DFT results

crystal, symmetry, system, functional, remark, K0 [GPa]
La4CoAg2, C2/m, -, GGA-PBEsol, -, 41
rhombohedral Li2SiWO6, R-3, "R-3 ordering, 100% unlike pairs", MACE-MPA-0 (machine-learned potential), -, 55
tetragonal FeGaAl, I4mm, -, PET-OMat-S (machine-learned potential), -, 128
tetragonal LiCuSO4, I-4, -, GGA-PBEsol, -, 55
monoclinic Mn2Mo, C2/m, -, GGA-PBEsol, -, 251
trigonal TaNb2TiCo8, P3m1, -, GGA-PBEsol, -, 246
monoclinic MnPtSe4, C2/m, -, r²SCAN+rVV10, -, 38
tetragonal WMn2Zn, P4/mmm, -, r²SCAN, doubtful, 116
CaGaAsO, P63mc, -, GGA-PBEsol, -, 67
BiI2, C2/m, -, rev-vdW-DF2, -, 13
tetragonal TiNi5As, P4/mmm, -, PET-OMat-S (machine-learned potential), -, 171
Zr8C4S, P-4m2, -, SevenNet-l3i5 (machine-learned potential), -, 165
Co6TiSi4, P-6m2, -, PET-OMat-S (machine-learned potential), -, 205
triclinic Mg3PbZn2S6, P1, -, PET-OMAD-S (machine-learned potential), -, 38
cubic Rb2CaHgF6, Fm-3m, -, GGA-PBEsol, -, 55
trigonal Cu7Ag2, P-31m, -, r²SCAN, -, 144
rhombohedral Lu6MoO12, R-3, in the unit cell of Sc6MoO12, PET-OMAD-S (machine-learned potential), -, 207
cubic Ca6Ga2O, Fm-3m, -, SevenNet-l3i5 (machine-learned potential), -, 33
tetragonal ordered Ta0.5Nb0.5S4, P422, -, PET-OMat-S (machine-learned potential), -, 63
hexagonal Ti4InO3, P6_3/mmc, -, r²SCAN, -, 179
rhombohedral In3BP4, R3m, -, PET-MAD-S 1.6 (machine-learned potential), -, 77
tetragonal MnNi2Al, P4/mmm, -, GGA-PBEsol, -, 176
LiZrIrSi, F-43m, -, MACE-MPA-0+D3(BJ) (machine-learned potential), -, 234
rhombohedral ordered Mg0.25Hg0.75Se0.25Te0.75, R3m, -, PET-MAD-S 1.6+D3(BJ) (machine-learned potential), -, 43